Calculated properties

According to r2SCAN meta-GGA, substitutional yttrium on the carbon site in silicon carbodiimide nitride in Aea2 has a shortest Y–N bond length, q = 0 of 2.05 Å, an off-center displacement of Y (charge state 0) of 1.75 Å, a shortest Y–N bond length, q = -1 of 2.01 Å and an off-center displacement of Y (charge state -1) of 1.83 Å.